Simulation summary

In the lab, unstrained KTa0.5Nb0.5O3 (alloy) shows a band gap of 3.6 eV. K₂TaNbO₆ (space group Cm) (-1% uniaxial strain along [001]) was studied in DFT-PBEsol, where its theoretical E_g equals 2.07 eV.
Within SCAN+rVV10, InGaAl₅P₇ (space group R3m) (+2% biaxial strain in the (0001) plane, other dimensions held) is found to have a theoretical E_g of 1.57 eV.